Computed values

At the HSE06 ΔSCF on r²SCAN+rVV10 geometries level, a surface Ga atom (bonded to 3 As, and to Cl and Zr of the adsorbate; 0.6 Å below the adsorbate-free surface's top heavy atom) beside intact adsorbed ZrCl4 on bare GaAs(110) (coverage 0.74 per nm²) (remark: its lab check passed, but had no case like this) shows a XPS chemical shift of Ga 2p3/2 from the substrate component of 0.29 eV.
At the PBEsol ΔSCF on r²SCAN+rVV10 geometries level, a surface Ga atom (bonded to 4 O, and to O of the adsorbate; 1.9 Å below the adsorbate-free surface's top heavy atom) beside the adsorbed product of the step OH* + H2O2 → OOH* + H2O on hydroxylated β-Ga2O3(010), with 5.8 terminal OH and 5.8 bridging OH per nm² (coverage 0.73 per nm²) (remark: its lab check passed, but had no case like this; the product may have lower forms) shows a XPS chemical shift of Ga 2p3/2 from the substrate component of 0.04 eV.
According to r²SCAN ΔSCF on r²SCAN+rVV10 geometries, a Ga atom (in C2H6Ga; bonded to 2 C, and to 2 O of the surface) of the adsorbed product of the step O-H* + GaMe3 → O-GaMe2* + CH4 on hydroxylated w-ZnO(101̄0), 3.0 OH_t + 3.0 OH_b + 3.0 H₂O per nm² (surface coverage 0.75 nm⁻²) (remark: not checked against measurements; the product may have lower forms) has a Ga 2p3/2 CLS (ref. Ga bound to 3 C in GaMe3 gas) of -1.41 eV, an initial-state component of the Ga 2p3/2 core-level shift (CLS) with respect to Ga bonded to 3 C in the free GaMe3 molecule of -0.53 eV and a final-state term of the Ga 2p3/2 CLS (total minus initial-state part) relative to Ga bonded to 3 C in gaseous GaMe3 of -0.88 eV.
According to PBEsol ΔSCF on r²SCAN+rVV10 geometries, a surface Ga atom (bonded to 3 N, and to F of the adsorbate; 0.1 Å below the adsorbate-free surface's top heavy atom; Ga-N 1.89 to 1.99 Å, Ga-adsorbate F 1.92 Å) beside intact adsorbed WF6 on clean GaN(101̄0) (surface coverage 1.01 nm⁻²) (remark: its lab check passed, but had no case like this; partly dissociated, with a bond stretched by over 18%) has a XPS chemical shift of Ga 2p3/2 from the substrate component of 1.09 eV.